First-principles data

[r2SCAN+rVV10] CsSnSe3 in P-1: formation energy from the elements = -0.82 eV atom⁻¹
[DFT (r2SCAN)] ScRh3B2 in P-62m: density ρ = 8.28 g/cc, decomposition energy (negative if stable) = 21 meV per atom, atomisation energy per atom = 6.17 eV atom⁻¹, electronic density of states at the Fermi level N(E_F) = 0.38 per eV per atom